Y2PdAg2 (I4/mmm) by PBEsol, at 300 K with vibrations => V(300 K) from PBEsol including phonons 20.89 Å³ per atom
orthorhombic NbOCl3 (niobium oxide trichloride) (#33) by r2SCAN meta-GGA => theoretical VBM–CBM gap 2.86 eV
monoclinic Ba3Al2Te6 (#15) by r²SCAN+rVV10 => theoretical Kane energy parameter of the lowest vertical band-to-band transition 0.00 eV
CdBrCl (Pnma) by r2SCAN meta-GGA => cell volume per atom 28.3 Å³ per atom
cubic CaAg2Tl (#225) by r2SCAN meta-GGA => formation enthalpy -0.21 eV per atom
Rb2PtTe2 (Immm) by r²SCAN+rVV10 => cell volume per atom 34.5 Å³ per atom
hexagonal KSrP (#189) by r2SCAN meta-GGA => formation enthalpy -0.82 eV per atom
monoclinic Li2Tl2SiO4 (#5), wavelength: 1064 by crystal optics for second-harmonic generation (r²SCAN's bands, shifted to HSE06's gap) => spatial walk-off in the optimum phase-matching direction for SHG of 1064 nm light 1.8 deg, optical birefringence at 1064 nm 0.117, shortest phase-matched second-harmonic wavelength 402 nm